Simulation summary

[DFT-r2SCAN] VMn2Zn [P4/mmm], neutral V-on-Zn antisite, 32-atom cell (remark: doubtful): density of states within about 0.4 eV of the Fermi energy = 0.459 states/eV per atom, degree of spin polarisation around E_F = 0.68 %, total magnetic moment per cell = 30.61 Bohr magnetons, largest atomic spin magnetic moment = 3.455 Bohr magnetons
[MS0] Pd2CuSn [P4/mmm], neutral Pd vacancy (next to 4 Cu, 4 Pd and 4 Sn), 32-atom cell: density of states within about 0.4 eV of the Fermi energy = 0.457 states/eV per atom
[optB88-vdW] monoclinic barium iridate [C2/c, #15], scandium replacing barium (Sc_Ba) (10-fold site), 1 in 6: density of states within about 0.4 eV of the Fermi energy = 0.571 states/eV per atom
[DFT-r2SCAN] tetragonal Cu₂In₂PdPtZr₂ [P-4m2, #115], iron replacing copper (Fe_Cu) (site 1 of 2), 1 in 8: density of states within about 0.4 eV of the Fermi energy = 0.417 states/eV per atom, degree of spin polarisation around E_F = -4.92 %, total magnetic moment per cell = 2.708 Bohr magnetons, largest atomic spin magnetic moment = 2.641 Bohr magnetons
[HSE03] Zr2CoPt [Pmc21]: density of states within about 0.4 eV of the Fermi energy = 0.606 states/eV per atom
[DFT-PBEsol] tetragonal Cu₂InO₄ [I4₁/a, #88], neutral indium antisite on the copper site (In_Cu), 28-atom cell: density of states within about 0.4 eV of the Fermi energy = 0.379 states/eV per atom, degree of spin polarisation around E_F = 13.21 %, total magnetic moment per cell = 1.908 Bohr magnetons, largest atomic spin magnetic moment = 0.304 Bohr magnetons
[optB86b-vdW] orthorhombic Co₅P₂Sr [Immm, #71]: density of states within about 0.4 eV of the Fermi energy = 1.189 states/eV per atom
[optB86b-vdW] rhombohedral CGe₂Si [R3m, #160]: density of states within about 0.4 eV of the Fermi energy = 0.145 states/eV per atom
[DFT-r2SCAN] cubic AlCuNiZr [F-43m, #216], lead replacing aluminum (Pb_Al), 1 in 8: density of states within about 0.4 eV of the Fermi energy = 0.391 states/eV per atom
[DFT-PBEsol] hexagonal Al₂LaPd₄Y [P-6m2, #187]: density of states within about 0.4 eV of the Fermi energy = 0.540 states/eV per atom
[DFT-r2SCAN] cubic Hf₃Pt [Pm-3n, #223]: density of states within about 0.4 eV of the Fermi energy = 0.999 states/eV per atom
[DFT (LDA)] CuCN2 [Cmcm], sheet, 1 layer: density of states within about 0.4 eV of the Fermi energy = 0.409 states/eV per atom
[DFT-PBEsol] monoclinic La₃Pt₂Zn₄ [C2/m, #12], neutral lanthanum interstitial (Laᵢ), 27-atom cell: density of states within about 0.4 eV of the Fermi energy = 0.707 states/eV per atom
[BEEF-vdW] YCoSb2 [P4/nmm], neutral H interstitial, 32-atom cell: density of states within about 0.4 eV of the Fermi energy = 0.534 states/eV per atom, degree of spin polarisation around E_F = -2.48 %, total magnetic moment per cell = 6.409 Bohr magnetons, largest atomic spin magnetic moment = 0.866 Bohr magnetons
[DFT-r2SCAN] tetragonal Ca₂Ge₄PdPt₃ [P-4m2, #115], neutral palladium antisite on the platinum site (Pd_Pt) (4-fold site), 30-atom cell: density of states within about 0.4 eV of the Fermi energy = 0.427 states/eV per atom
[WC] hexagonal diiron silicide [P-62m, #189], osmium replacing iron (Os_Fe) (13-fold site), 1 in 18: density of states within about 0.4 eV of the Fermi energy = 0.757 states/eV per atom, degree of spin polarisation around E_F = -47.60 %, total magnetic moment per cell = 34.07 Bohr magnetons, largest atomic spin magnetic moment = 2.277 Bohr magnetons
[LDA (VWN)] hexagonal N₂PbTi₄Zn [P-6m2, #187]: density of states within about 0.4 eV of the Fermi energy = 0.587 states/eV per atom
[optB86b-vdW] triclinic Nb₂S₇TeW₂ [P1, #1]: density of states within about 0.4 eV of the Fermi energy = 0.492 states/eV per atom
[DFT-r2SCAN] hexagonal Co₃Si [P6₃/mmc, #194], antimony replacing cobalt (Sb_Co), 1 in 18: density of states within about 0.4 eV of the Fermi energy = 1.028 states/eV per atom
[DFT-PBEsol] orthorhombic IrLaZn [Pnma, #62]: density of states within about 0.4 eV of the Fermi energy = 0.523 states/eV per atom, G_Hill = 32.80 GPa, Young's modulus E in the Hill approximation = 89.35 GPa, Poisson's ratio (Hill) = 0.362, polycrystalline longitudinal sound velocity = 3.719 km s⁻¹, shear sound speed (polycrystalline) = 1.730 km s⁻¹
[r2SCAN-L] monoclinic AuBiIn [C2/m, #12], arsenic replacing bismuth (As_Bi), 1 in 8: density of states within about 0.4 eV of the Fermi energy = 0.382 states/eV per atom
[r2SCAN+SOC] Zr8In2C3N3 [P-3m1], neutral C vacancy (site 2 of 2), 48-atom cell: density of states within about 0.4 eV of the Fermi energy = 0.316 states/eV per atom
[vdW-DF] tetragonal AsIr₄La₂P₃ [P-4m2, #115], silicon replacing arsenic (Si_As), 1 in 4: density of states within about 0.4 eV of the Fermi energy = 0.482 states/eV per atom
[SCAN+rVV10] rhombohedral ScTa₈V₁₅ [R-3m, #166]: density of states within about 0.4 eV of the Fermi energy = 1.278 states/eV per atom